With HSE06, we obtain for a neutral indium-on-aluminum antisite (InAl) (next to 6 In and 3 La) in LaInAl (P31m) (cell size N_atoms = 27) a DOS within ~0.4 eV of E_F of 0.483 states/eV per atom.

Calculations on bismuth substituting for tungsten (BiW) in omega-WB₂ (1/16 substitution) with r²SCAN yield a lattice parameter a of 3.027 angstrom, a c lattice constant of 14.19 angstrom, a mean distance between the dopant and its 10 nearest neighbours of 2.556 angstrom and a ΔV/V (per-atom volumes) of 2.777 %.

With r²SCAN+SOC, we obtain for the (110) surface of Mg2Au3Bi (P4/mmm) (4.7 Å film) (remark: doubtful) a DOS within ~0.2 eV of E_F of 0.398 states/eV per atom.

With AM05, we obtain for Hg₄Mg₈Te₇SSe₄ (P3m1) a conduction-band effective mass of 0.08 m_e.

Calculations on a thin (112̄0)-oriented layer of BaPdAs (t ≈ 9 Å, outermost Pd atoms replaced with Ni) with vdW-DF2 yield an E_vac − E_F of 3.50 eV.

Calculations on the (100) surface of YbNi2B2C (I4/mmm) (5.2 Å film) with MS0 yield an E_vac − E_F of 3.91 eV.

With r²SCAN, we obtain for TaFeB₄ (P6/mmm) a DOS within ~0.4 eV of E_F of 0.339 states/eV per atom.

Calculations on LaCu₂SnSb (P4/nmm) with GGA-PBEsol yield a mean atomic volume of 20.8 Å3/atom.

Calculations on Rh₃InGaS₂ (R3̄m) with r²SCAN yield a bulk elastic modulus of 121 GPa.

Calculations on MgMnIn4Se7S (Cm) with GGA-PBEsol (remark: doubtful) yield a net magnetic moment μ of 0.35 Bohr magnetons per atom.

Calculations on MgY₃Ir₃Zn₂ (Amm2) with PET-MAD-S 1.6 (machine-learned potential) yield a bulk elastic modulus of 104 GPa.

With HSE06, we obtain for TaNb₂Al (1 1 0) (P4/mmm) (d_slab = 7.2 Å) a DOS within ~0.2 eV of E_F of 0.837 states/eV per atom.